First-principles data

r2SCAN+U predicts that iron oxyfluoride (P2/m, monoclinic) has a bulk modulus of 148 GPa.